First-principles data

With AM05, we obtain for CoNiAs (P6̄2m) a density of states within about 0.4 eV of the Fermi level of 0.854 states/eV per atom.